According to RPBE on r²SCAN geometries, In on Nb's site in amorphous NbN (mean over sites) (remark: not checked against measurements; a learned potential made the glass; some hops differ from the host atom's; some hops end in hardly any well; sites were chosen for an easy hop of the host's atom) has a vacancy-mechanism activation energy referenced to Nb self-diffusion, ΔEm − Eb with Eb positive for attraction of -1.36 eV.